[DFT (r2SCAN)] Al on Ga's site with added H near the interface of amorphous Al2O3 on β-Ga2O3(-201), 0.5 Å into the β-Ga2O3 from interface 1 (remark: one site in one model; not checked against measurements): passivation reaction energy (negative if exothermic) exchanging atoms with H2 molecules (Fermi level at mid-gap of β-Ga2O3) = -0.79 eV
[RPBE//rev-vdW-DF2] reaction Ru(CH2CHCHCH2)(PhEt)* → Ru(cyclo[C(CH2CH2)CHCHCHCHCH])(CH2CHCHCH2)* + H* on Ru(10-15) precovered with 5.9 CO per nm², 1.69 nm² cell, PhEt: ethylbenzene (remark: an adsorbed state may be short-lived): activation barrier from the adsorbed reactant = 1.63 eV
[hybrid DFT (HSE06)] wurtzite aluminium nitride (space group P63mc, hexagonal), nitrogen vacancy complexed with a beryllium-for-aluminum substitution, charge -1, spin 1/2, about Cs symmetry, nucleus: N with 4 Al at 1.87 to 1.92 Å, 3.66 Å from the atom with the most spin, mean of 2 alike (remark: the sign means little, as η is near 1): quadrupole coupling eQVzz/h of ¹⁴N = -0.24 MHz, field-gradient asymmetry η = 0.90
[rev-vdW-DF2] AlCl3 adsorbed on Al/Sc-terminated Al3Sc(111) precovered with 2.5 Me-amd per nm², 2.03 nm² cell, Me-amd: N,N'-dimethylacetamidinate (remark: the layer rearranges into a higher form than its reference, and a lower one may exist): net Bader charge on the adsorbate = -0.97 e, work function change on adsorption = 0.81 eV, highest harmonic wavenumber of the adsorbate = 447 cm-1
[DFT (r2SCAN)] amorphous In-Zn mixed oxide with a molar In-to-Zn ratio of 5:1, O atom (bonded to 3 In; 2.55 Å from the defect) at an O vacancy holding one H (charge +1; as H on metal; the missing O was bonded to 4 In; nearest metals In at 2.1 Å, In at 2.2 Å, In at 2.2 Å, In at 2.4 Å and In at 3.8 Å) (remark: not checked against measurements; a learned potential made the glass; includes a lasting rearrangement of the glass; without the cell's charged background, about 0.2 eV higher per unit of positive charge; with the core hole its sign may differ): initial-state O 1s binding-energy shift (relative to its element's mean in the defect-free film) = 0.11 eV, initial-state O 1s binding-energy shift (relative to the same atom without the defect) = -0.01 eV
[LAK on r2SCAN geometries] amorphous In-Ga-Zn oxide (In:Ga:Zn = 3:1:1), O atom (bonded to 3 In and 1 Zn; 2.65 Å from the defect) at an O vacancy with one H 2.9 Å away (charge -1; as H on metal; the missing O was bonded to 2 In, 1 Ga and 1 Zn; the metals nearest to the vacant site are Ga at 1.4 Å, In at 2.0 Å, In at 2.2 Å, Zn at 2.4 Å and Ga at 3.2 Å) (remark: such values missed their lab check; a learned potential made the glass; the structure isn't a minimum in HSE06; it may ionize in a larger cell; metals trap two of the electrons, and in HSE06 such forms are almost never as stable as charge +1): quadrupole coupling C_Q of ¹⁷O = -2.20 MHz
[DFT (r2SCAN)] amorphous Ta50N32O18 with one added Ge atom, relaxed from the largest voids, mean over sites (remark: a learned potential made the glass): Bader charge of Ge (at the easiest hop's saddle) = 0.18 e, Bader volume of Ge (at the easiest hop's saddle) = 17.2 Å³, magnetic moment of Ge (at the easiest hop's saddle) = 0 μB, distance from Ge to its nearest atom (at the easiest hop's saddle) = 1.99 Å
[r2SCAN+rVV10] bare Cu(100), surface Cu atom (bonded to 8 Cu, and to C of the adsorbate; 0.1 Å above the adsorbate-free surface's top heavy atom; one of 2 alike) beside reacted MgCp2 (split into C5H5Mg (on Cu) and C5H5 (on Cu)), coverage 0.99 per nm² (remark: other products may be lower): shortest bond length Cu-Cu = 2.51 Å, longest bond length Cu-Cu = 2.58 Å, bond length Cu-C (to the adsorbate) = 2.18 Å
[r2SCAN ΔSCF on r2SCAN+rVV10 geometries] hydrogen-passivated Si(100)-2×1 surface with a single H on every dimer atom, O atom (in NO; bonded to N) of reacted NO (inserted into a surface Si-Si bond), coverage 0.85 per nm² (remark: not checked against measurements; other products may be lower; about the mean of a spin-split line): initial-state part of the O 1s shift (relative to O bonded to 2 H in gaseous H2O) = 0.50 eV
[DFT (r2SCAN)] As dangling bond (backed by one As, one Ga and one In) with added S near the interface of Al2O3 on As-terminated In0.5Ga0.5As(001), 0.9 Å into the In0.5Ga0.5As from interface 1, the upper As-terminated (001) face of In0.5Ga0.5As against Al2O3 (remark: one site in one model; the carrier is trapped on other atoms nearby; the site was built around H, so may be tight; a lower structure may be missing; the passivant also bonds to other atoms; includes a wider rearrangement of the stack; not checked against measurements): binding energy (positive if bound) relative to a free S atom (charge 0 before and after) = 3.47 eV
[hybrid DFT (HSE06)] arsenic vacancy (V_As) close to the interface of indium-terminated InAs(001) with Al2O3, 2.0 Å into the InAs from interface 1, the upper cation-terminated (001) face of InAs against Al2O3, at a site bonded to 4 In (remark: one site in one model; the defect moves or rebonds away from this site; a charge may be bound only by the small cell): net spin moment (charge state 0) = 1 μB, shortest distance across the vacancy, In-In (charge state 0) = 2.84 Å, largest Hirshfeld spin of one atom, on In (charge state 0) = 0.14 μB
[optB86b-vdW on r2SCAN geometries] molybdenum monocarbide (space group P-6m2, hexagonal), beryllium interstitial (remark: not checked against measurements): solution energy (against bulk Be) = 0.42 eV
[PBE0-D3(BJ)/SMD//B3LYP-D4] aqueous oxidation of the Si-Sb bond of SiH2(OH)-SbH2 (a cluster model of antimony-doped silicon) by H2O2 with F⁻, 3 further explicit waters, etchant at 1 mol/L, its parts already together, multistep oxidation (remark: this method missed its lab check; the change with temperature is unreliable): log10 of the Eyring rate per bond in s⁻¹ (80 °C, 1 mol/L of preassociated etchant) = 1.7
[ωB97X-D3(BJ)] gas-phase conversion of WO(CH3O)F3 to WO(CH3O)2F2 via protonolysis by CH3OH with release of HF: W-F distance (reacting bond in the first reactant) = 1.86 Å, W-F Mayer bond order (reacting bond in the first reactant) = 0.98, Hirshfeld charge on the W in the first reactant = 0.95 e, H-O distance (reacting bond in the second reactant) = 0.96 Å, H-O Mayer bond order (reacting bond in the second reactant) = 0.98
[DFT (r2SCAN)] Al2Sc (space group Fd-3m), free-standing 0.8 nm diameter [110] nanowire, 15 atoms per repeat, as Al10Sc5, 300 K, current along the wire, by projection on atomic spheres (remark: magnetic here, unlike the bulk, perhaps spuriously; very sensitive to the Fermi level): share of the ballistic conductance (on the undercoordinated atoms) = 99.0 %
[rev-vdW-DF2 on r2SCAN+rVV10 geometries] glassy Ga2O3, reaction Ga-O + HF → Ga-F + H-O of one molecule with one Ga-O bond, at one 1.79 Å bond picked for a low transition state, with the attacked Ga bonded to 4 O, and the leaving O to 2 Ga at an angle of 103° to the bond (remark: not checked against measurements; a learned potential made the glass; the search is unsure in glasses with a metal): energy of the molecule beside the bond before it reacts (relative to the free gas and the empty glass) = -0.66 eV
[RPBE//r2SCAN+rVV10] Ta(110) with 7.3×10¹⁴ F/cm² on its terrace, etch step *TaF3 + *F → TaF4(g) (the Ta is an adatom, and takes F from the terrace), 1.23 nm² cell (remark: not checked against measurements; the open-shell product is less sure): desorption energy of the gaseous product = 1.40 eV, desorption energy of the gaseous product (from its lowest adsorbed form found) = 2.01 eV
[r2SCAN+rVV10 + spin-orbit coupling] Y on W's site beside an adatom of H in free-standing monolayer 2H-WS2 (remark: the same atoms are lower as another defect; such values missed their lab check): transition level above valence band (-1/-2) = 1.72 eV, transition level below conduction band (-1/-2) = -0.01 eV, transition level relative to the vacuum level (-1/-2) = -4.00 eV
[r2SCAN+rVV10] Si30B8O72 model of borosilicate glass with four B for every 15 Si, reaction Si-O + H2 → Si-H + H-O of one molecule with one Si-O bond, at one 1.63 Å bond picked as typical, with the attacked Si bonded to 4 O, and the leaving O to 2 Si at an angle of 126° to the bond, in the product (remark: the glass is a bond-switching model): Bader charge of the attacked Si = 3.12 e, Bader charge of the leaving O = -1.47 e, Bader charge of the molecule's attacking H = -0.65 e, Bader charge of the transferred H = 0.66 e
[HSE06 on r2SCAN geometries] a-InGaZnO4 obtained at a quenching rate of 270 K ps⁻¹, Zn atom (bonded to 4 O; 3.88 Å from the defect) at an O vacancy with one H 3.0 Å away (charge -1; as H on metal; the missing O was bonded to 1 In, 1 Ga and 1 Zn; the metals nearest to the vacant site are Zn at 1.6 Å, In at 2.0 Å, Ga at 2.5 Å, Zn at 3.1 Å and Zn at 3.5 Å) (remark: such values missed their lab check; a learned potential made the glass; it may ionize in a larger cell; metals trap two of the electrons, and in HSE06 such forms are almost never as stable as charge +1; includes a lasting rearrangement of the glass; the sign means little, as η is near 1): quadrupole coupling C_Q of ⁶⁷Zn = 30.1 MHz
[hybrid DFT (HSE06)] gallium(III) antimonide-I, iodine-for-antimony substitution, with the pure elements as reservoirs (remark: an unsure finite-size correction; not checked against measurements): formation energy with Fermi level in mid gap = 1.45 eV, most stable charge with Fermi level in mid gap = 2 e, formation energy with Fermi level at valence band top (charge +2) = 0.57 eV, formation energy with Fermi level at valence band top (charge 0) = 2.16 eV
[HSE06 on r2SCAN+rVV10 geometries] HfO2 + 12.5 at.% Y (cation basis), orthorhombic Pbca, antipolar, with 3.12% of O sites empty to balance the dopant charge, clamped to the polar phase's (111) plane at +2% biaxial strain, in its own lowest orientation, one quasi-random Hf28Y4O62 cell (remark: not checked against measurements): energy relative to the polar Pca21 film = -10.9 meV per formula unit
[PBEsol ΔSCF on r2SCAN+rVV10 geometries] clean (001)-oriented monoclinic HfO2 surface, C atom (bonded to 3 C and Ru) of intact adsorbed Ru(EtCp)2, coverage 0.95 per nm² (remark: not checked against measurements; the surface is metastable, as it has a lower form; partly dissociated, with a bond stretched by over 18%; a bond of the surface opens): core-level C 1s binding-energy shift (relative to C bonded to 3 C and Ru in gaseous Ru(EtCp)2) = 0.62 eV
[optB88-vdW on rev-vdW-DF2 geometries] clean rhodium (111) surface, ordered monolayer of the phosphonic acid C6H7O3P (R-PO(OH)2 → RPO3* + H2, R = phenyl) (remark: this kind of calculation missed its lab check): packing density with the lowest energy per molecule (out of 3.22, 4.02 and 4.6) = 4.02 molecules/nm²
[DFT (r2SCAN)] wurtzite AlN with Ga on 8.33% of the cation sites and Gd on 8.33% of the cation sites, stress-free, one quasi-random Al40Ga4Gd4N48 cell, uniform polarization reversal through the layered hexagonal structure (remark: the same calculation in r2SCAN+rVV10 missed its lab check; real films switch at far lower fields): intrinsic coercive field from the path's steepest slope (forward) = 33.4 MV/cm, intrinsic coercive field from the path's steepest slope (backward) = 32.7 MV/cm
[ωB97X-D3(BJ)] gas-phase conversion of SiF2(CH3)2 to SiF3CH3 via protonolysis by HF with release of CH4: activation entropy at 298 K and 1 bar (from separated reactants, singlet path) = -143.8 J/(mol K), zero-point contribution to the activation enthalpy (from separated reactants, singlet path) = 0.8 kJ/mol
[r2SCAN+rVV10] an antiparallel bilayer of GaSe-type InS on SnSe2 with its upper layer shifted 7/12 of the cell's long diagonal from AbC CbbC stacking, sites lettered from the bottom, anions in capitals, strained to a common lattice, AbC AccA is at 1/3 (remark: not checked against measurements): energy relative to AbC AccA stacking = 13.60 meV per unit cell, interlayer spacing between the facing atomic planes = 3.181 Å, electrostatic potential step (vacuum above minus below) = -13.3 mV
[ωB97M-V//ωB97X-D3(BJ)] gas-phase RhCl3 + GeH2 → Rh(GeH2Cl)Cl2 insertion intermediate, singlet, with both the old and the new bonds (remark: not checked against measurements; a ground state's spin is unsure): enthalpy at 298 K relative to the separated reactants = -319.1 kJ/mol
[rev-vdW-DF2] C2H5 adsorbed on C6H6-precovered Mo(110) with 1.7 C6H6 per nm², 1.75 nm² cell (remark: this method missed its lab check on clean surfaces): formation energy (against CH4(g) and H2(g)) = 0.57 eV
[DFT (PBEsol)] Ag substituting for Al at the (112)[1-10] symmetric tilt grain boundary in θ-CuAl2, one solute atom per 0.83 nm² (remark: not checked against measurements; the fracture surfaces are metastable): Rice-Wang change in the work of separation per solute atom (negative if embrittling) (solute at its most stable site on either fracture surface) = -0.12 eV
[TASK] interstitial hydrogen close to the interface between SiO2 and GaN(1-100), 1.3 Å into the GaN from interface 2, bonded to 1 N at charge +1, bonded to 3 Ga at charge -1 (remark: one site in one model; shallow levels aren't counted; its depth differs with its charge): stable charge with the Fermi level at the VBM of GaN = 1 e, stable charge with the Fermi level at the CBM of GaN = -1 e
[r2SCAN+rVV10] bare rutile TiO2(110), N atom (in H3N2; bonded to H and N, and to Ti of the surface; accepting an H bond from O) of the adsorbed product of the step N2H4 → NHNH2* + H* (N2H4 dissociates at a bond to H), coverage 0.87 per nm² (remark: the product may have lower forms): bond length N-H = 1.02 Å, bond length N-N = 1.45 Å, bond length N-Ti (to the surface) = 2.00 Å, hydrogen-bond length from H to its acceptor (accepted from O) = 2.27 Å, height above the adsorbate-free surface's top heavy atom = 0.7 Å